Computed values

r²SCAN+rVV10 predicts that non-crystalline aluminum lanthanum oxynitride (La/(Al+La) = 0.11, N/(N+O) = 0.43) (remark: a learned potential made the glass) has a specific heat capacity in the harmonic approximation at 100 K of 0.191 J g⁻¹ K⁻¹, a specific heat capacity in the harmonic approximation at 150 K of 0.329 J g⁻¹ K⁻¹, a specific heat capacity in the harmonic approximation at 200 K of 0.451 J g⁻¹ K⁻¹, a specific heat capacity in the harmonic approximation at 250 K of 0.552 J g⁻¹ K⁻¹, a specific heat capacity in the harmonic approximation at 300 K of 0.631 J g⁻¹ K⁻¹ and a specific heat capacity in the harmonic approximation at 400 K of 0.740 J g⁻¹ K⁻¹.
r²SCAN+rVV10 predicts that non-crystalline lanthanum aluminum hafnium zirconium oxynitride (Al/(La+Al+Hf+Zr) = 0.22, Hf/(La+Al+Hf+Zr) = 0.18, Zr/(La+Al+Hf+Zr) = 0.17, N/(N+O) = 0.46) (remark: a learned potential made the glass; this method failed its lab check; its conductivities tend to be low) has an Allen–Feldman κ at 600 K of 0.820 W m-1 K-1.
r²SCAN with HSE06's shift predicts that non-crystalline Hf0.84Al0.1La0.06O1.92 (remark: a learned potential made the glass) has a theoretical Tauc gap of 5.454 eV and a refractive index at a wavelength of 633 nm of 2.085.
r²SCAN+rVV10 predicts that non-crystalline Si0.65Na0.22Ba0.13O1.54 (remark: a learned potential made the glass; this method failed its lab check; its conductivities tend to be low) has a diffuson thermal conductivity (Allen-Feldman) at 300 K of 0.640 W m-1 K-1 and a thermal diffusivity κ/(ρc) at 300 K of 0.355 mm²/s.
HSE06 predicts that a substitutional gadolinium impurity at the lanthanum site (Gd_La) in non-crystalline O-La (40 at.% La, balance O) (remark: this method failed its lab check; a learned potential made the glass; the carrier often lies away from the defect) has a CTL standard deviation across sites, (0/-1), relative to E_VBM of 0.14 eV.
r²SCAN+rVV10 gives non-crystalline Hf0.81Y0.19O1.91 (remark: a learned potential made the glass) a density of 8.682 g cm⁻³, a Young's modulus E of 141.584 GPa, a ⟨CN_cation⟩ of 6.446, a mean nearest-neighbour bond distance of 2.146 Å and a ΔEf of -3.762 eV per atom.
HSE06 predicts that a substitutional niobium impurity at the hafnium site (Nb_Hf) in non-crystalline O-Hf (33.3 at.% Hf, balance O) (mean value for the sites sampled) (remark: this method failed its lab check; a learned potential made the glass) has a (+1/0) level relative to the valence band maximum of 3.71 eV, a (+1/0) level's depth below the conduction band minimum of 1.90 eV, a (0/-1) level relative to the valence band maximum of 4.51 eV and a (0/-1) level's depth below the conduction band minimum of 1.10 eV.
r²SCAN+rVV10 predicts that non-crystalline In0.56Al0.24Zn0.2O1.4 (remark: a learned potential made the glass) has a density of 5.91 g cm⁻³.
r²SCAN+rVV10 predicts that amorphous Ta52Ga26Bi22 oxide (remark: a learned potential made the glass) has a clamped-ion relative permittivity of 4.24 and a static dielectric constant (electronic + ionic) of 21.0.
r2SCAN gives a-Mo0.65Ir0.35 (remark: a learned potential made the glass) a density of 13.803 g cm⁻³, a mean coordination of 12.466, a mean nearest-neighbour bond distance of 2.819 Å and a ΔEf of 0.047 eV per atom.
r²SCAN+rVV10 predicts that non-crystalline Sn0.65In0.29W0.06O1.92 (remark: a learned potential made the glass; this method failed its lab check; its conductivities tend to be low) has a diffuson thermal conductivity (Allen-Feldman) at 300 K of 0.782 W m-1 K-1 and a thermal diffusivity κ/(ρc) at 300 K of 0.318 mm²/s.
r²SCAN with HSE06's shift gives non-crystalline silicon boron oxynitride (B/(Si+B) = 0.2, N/(N+O) = 0.72) (remark: a learned potential made the glass) a theoretical Tauc gap of 4.487 eV and a refractive index at a wavelength of 633 nm of 1.883.
r²SCAN+rVV10 gives non-crystalline Si-C-N (20 at.% C and 6 at.% N, balance Si, density 2.515 g/cm³) (remark: a learned potential made the glass; this method failed its lab check; its conductivities tend to be low) an Allen–Feldman κ at 600 K of 0.863 W m-1 K-1.
r²SCAN+rVV10 predicts that non-crystalline boron-carbon-hydrogen (57 at.% B, 22 at.% C and 21 at.% H, density 1.436 g/cm³) (remark: a learned potential made the glass) has a Young's modulus E of 104.116 GPa, a mean coordination of 4.705, a mean nearest-neighbour bond distance of 1.720 Å, a ΔEf of 0.206 eV per atom and a hydrostatic pressure P of -2.898 GPa.
r2SCAN gives H on O's site in amorphous ZrO2 (mean over sites) (remark: the same calculation in HSE06 failed its lab check; a learned potential made the glass) a (+1/0) level relative to the valence band maximum of 3.74 eV, a (0/-1) level relative to the valence band maximum of 3.81 eV and a (+1/-1) level relative to the valence band maximum of 3.78 eV.
r²SCAN with HSE06's shift gives amorphous Sb51Ge17Se26Te6 (remark: a learned potential made the glass) a refractive index at a wavelength of 1550 nm of 5.063.